First-principles data

1. La substitution for Hf at the (-111) twin boundary in m-HfO2, charge number -1, interfacial solute concentration of one atom per 1.32 nm^2: HSE (remark: not checked against measurements; no finite-size charge correction; the two grains differ in potential) impurity segregation energy at the most favourable site with respect to a substitutional lattice site in bulk HfO2 (negative = exothermic) -1.23 eV